First-principles data

Q: What does HSE give for S on O's site next to Sn on Hf's site in monoclinic HfO2 (P21/c) (charge +1, spin 1/2, on the O site with 3 Hf at a mean 2.08 Å, about C1 symmetry, nucleus: Hf with 6 O at 2.03 to 2.23 Å and 1 S at 2.82 Å, 2.82 Å from the atom with the most spin) (remark: this charge is never the stable one; the isotropic part lacks core polarization)?
A: The principal component of A(¹⁷⁷Hf) with the smallest absolute value is 2.90 MHz, the principal component of A(¹⁷⁷Hf) with the second-largest magnitude is 3.17 MHz and the ¹⁷⁷Hf principal hyperfine coupling constant (largest in magnitude) is 15.4 MHz.